Simulation summary

When Pb4S3Se [Pmmm, No. 47] is calculated with WC (remark: doubtful: it includes the strain energy of another functional's geometry), the E_f is -0.54 eV/atom.
When Hf4Nb2C3N3 [Pm, No. 6] is calculated with DFT (PBEsol), the a-axis length is 5.539 Å, the unit-cell parameter b is 3.189 Å, the lattice parameter c is 7.761 Å, the density ρ is 11.85 g/cc, the avg. NN distance rNN is 2.223 Å and the β (conventional cell) is 90.04 deg.
We ran AM05 on V_Al (q = 0) in Sc3AlN4 [Cmmm, No. 65] (32-atom supercell, elemental reference states) (remark: doubtful: it includes the strain energy of another functional's geometry) and found that its defect formation energy is 7.56 eV.
We ran DFT (PBE) on Co substituting for Ni (site 2 of 3) in Mn3PtNi8 [P4/mmm] (12.5% Co) and found that its a-axis length is 3.625 Å, its lattice parameter c is 10.79 Å, its mean distance between the dopant and its 12 nearest neighbours is 2.530 Å and its volumetric strain based on volume per atom is -0.114 %.
We ran MEAM (force field) on CoNiAl2 [Pmma, No. 51] and found that its cell volume per atom is 11.9 Å³ per atom.
We ran PET-OMat-S (machine-learned potential) on Pb4Se3Te(100) surface [C2/m, No. 12] (thickness t = 21.4 Å) and found that its E_surf is 0.39 J m⁻².
We ran DFT-LDA on Ge substituting for Sn in SnSi5 [C2/m] (1 in 6) and found that its a-axis length is 13.05 Å, its unit-cell parameter b is 3.930 Å, its lattice parameter c is 11.14 Å, its mean distance between the dopant and its 4 nearest neighbours is 2.386 Å and its volumetric strain based on volume per atom is -1.308 %.
When Li3Cl2I [I4/mmm, No. 139] is calculated with PBEsol+D3(BJ), the computed band gap Eg is 4.60 eV.